Simulation summary

Crystal; System; Functional; Remark; Result
amorphous phase of In-Ga-Zn-O with 1:1:4 cation stoichiometry; "Zn atom (bonded to 4 O; 3.35 Å from the defect) at an O vacancy holding one H (charge +1; as H on metal; the missing O was bonded to 1 In, 1 Ga and 1 Zn; nearest metals In at 1.8 Å, Zn at 2.5 Å, Ga at 2.6 Å, In at 3.2 Å and Zn at 3.4 Å)"; r2SCAN; "not checked against measurements; a learned potential made the glass; without the cell's charged background, about 0.2 eV higher per unit of positive charge; with the core hole its sign may differ"; "initial-state Zn 1s core-level binding energy shift relative to the Zn average in the defect-free film 0.33 eV; initial-state chemical shift of the Zn 1s XPS binding energy from the same atom's defect-free value -0.04 eV"
an isolated pair of neutral Zr and Cd atoms; lowest electronic state found, relative to the separate atoms; scalar-relativistic MP2; not checked against measurements; two-body interaction energy at 2.8 Å separation -0.044 eV
gas-phase dissociation SbMe2(NHMe)⁻ → SbMe(NHMe) + CH3⁻; -; ωB97M-V//ωB97X-D3(BJ); "not checked against measurements; the ion is at best metastable"; energy change on dissociation at 0 K 1.69 eV
bare (0001) face of ruthenium; "reaction MoCl5 → MoCl4* + Cl* at a full inhibitor layer of aniline (bound by aniline → C6H6N* + ½ H2; 1.9 per nm²), less one molecule per cell,, supercell area of 1.57 nm²"; r²SCAN+rVV10; "not checked against measurements; an unconfirmed saddle; other bonds change too"; "ΔE‡ relative to the separated reactants -6.01 eV; E_a from the adsorbed state 0.18 eV; ΔE_TS = E_TS(with inhibitor) − E_TS(without inhibitor), best site on each surface -0.19 eV"
amorphous TiO2 with 4.1 OH/nm²; "HfCl4 adsorbed on a full inhibitor layer of aniline (bound by aniline + OH* → C6H6N* + H2O; 2.7 per nm²), less one molecule per cell,, 1.46 nm² supercell, gas pressure 10 Pa"; transition-state theory on r²SCAN+rVV10; "not checked against measurements; one patch of a glass that a learned potential made; with estimated vibrations"; log10 of the equilibrium fractional coverage by the intact molecule at 250 °C, ignoring reactions 0.0
coherent epitaxial Ir layer on a one-monolayer-thick WS2 sheet; 1 monolayer; r²SCAN+rVV10; -; "workfunction 4.61 eV; shortest bond from the contact layer to a substrate S atom 2.13 Å; Bader atomic charge averaged over the first layer -0.02 e; size of the outermost atomic layer's Hirshfeld spin moment, per atom 0.44 μ_B; E_d − E_F of the surface layer -1.52 eV"
gas-phase reaction WBr5 + NH3 → WBr4(NH2) + HBr; -; ωB97M-V//PBE0-D3(BJ); "not checked against measurements; spin-orbit coupling is treated only roughly"; "enthalpy of reaction at 298 K -14.5 kJ/mol; reaction Gibbs free energy at 298 K and 1 bar -15 kJ/mol; reaction Gibbs free energy at 500 K and 1 bar -16 kJ/mol; reaction Gibbs free energy at 700 K and 1 bar -18 kJ/mol"
amorphous SiO2 with 4.1 OH/nm²; "MoO2Br2 adsorbed on a full inhibitor layer of acetic acid (bound by AcOH + OH* → C2H3O2* + H2O; 3.4 per nm²), 1.45 nm² supercell, gas pressure 10 Pa"; transition-state theory on rev-vdW-DF2//r²SCAN+rVV10; "not checked against measurements; one patch of a glass that a learned potential made; the slab has a lower form; with estimated vibrations"; log10 of the equilibrium fractional coverage by the intact molecule at 400 °C, ignoring reactions -9.0